Compound; Symmetry; Method; Result
KCoTeO6; P312, trigonal; r²SCAN+U; "quadrupole coupling size (Co) 160 MHz; highest NQR line (Co) 34.2 MHz; field gradient Vzz (Te) 3.70 ×10²¹ V/m²; field gradient's asymmetry (Te) 0.00; field gradient Vzz (O) -10.5 ×10²¹ V/m²; field gradient's asymmetry (O) 0.89"
ZnCrTeO6; P-31c, trigonal; r²SCAN; "quadrupole coupling size (Cr) 25.5 MHz; highest NQR line (Cr) 12.8 MHz; field gradient Vzz (Te) 9.51 ×10²¹ V/m²; field gradient's asymmetry (Te) 0.23; field gradient Vzz (O) -11.2 ×10²¹ V/m²; field gradient's asymmetry (O) 0.76"
LaPdAlN; P4/nmm, tetragonal; r²SCAN; "quadrupole coupling size (Al) 13.9 MHz; highest NQR line (Al) 4.16 MHz; field gradient Vzz (N) -2.27 ×10²¹ V/m²; field gradient's asymmetry (N) 0.00; quadrupole coupling size (N) 1.12 MHz; highest NQR line (N) 0.843 MHz"
metaarsenous acid; Pna21, orthorhombic; r²SCAN+rVV10; "quadrupole coupling size (As) 216 MHz; highest NQR line (As) 109 MHz"
ZrPdSb; Pnma; r²SCAN; "quadrupole coupling size (Pd) 30.0 MHz; highest NQR line (Pd) 8.55 MHz; field gradient Vzz (Sb) 11.4 ×10²¹ V/m²; field gradient's asymmetry (Sb) 0.57; quadrupole coupling size (Sb) 150 MHz; highest NQR line (Sb) 42.6 MHz"
RbCaAs; P4/nmm, tetragonal; r²SCAN+rVV10; "quadrupole coupling size (Ca) 2.11 MHz; highest NQR line (Ca) 0.452 MHz; field gradient Vzz (As) 3.07 ×10²¹ V/m²; field gradient's asymmetry (As) 0.00; quadrupole coupling size (As) 23.1 MHz; highest NQR line (As) 11.5 MHz"
LiSrSb; Pnma, orthorhombic; r²SCAN+rVV10; "quadrupole coupling size (Sr) 14.0 MHz; highest NQR line (Sr) 2.31 MHz; field gradient Vzz (Sb) 4.20 ×10²¹ V/m²; field gradient's asymmetry (Sb) 0.32; quadrupole coupling size (Sb) 55.2 MHz; highest NQR line (Sb) 16.2 MHz"
ThTe2I2; C2/m, monoclinic; r²SCAN+rVV10; "quadrupole coupling size (I) 262 MHz; highest NQR line (I) 71.0 MHz"